Calculated properties

Cr2O3 (space group Immm), spins 120° spiral; PBEsol+U; net magnetic moment μ: 0.00 Bohr magnetons per atom